DFT results

Be2TiO4 (R-3, rhombohedral) by r2SCAN meta-GGA → theoretical density 3.15 g/cc, energy relative to competing phases 84 meV/atom, E_coh per atom 6.42 eV per atom
Ba5Bi2Te2 (R3, rhombohedral), neutral tellurium vacancy (VTe), under tellurium-rich conditions by r2SCAN+rVV10 → ΔE_f 4.59 eV
NaSnP (Pnma) by r2SCAN+rVV10 → cell volume per atom 24.8 Å³ per atom
ZnIn6Al2SnN10 (P1, triclinic), compare: mixture by RPBE against the same mixture relaxed again → RPBE reaction energy for formation from the competing phases 27 meV/atom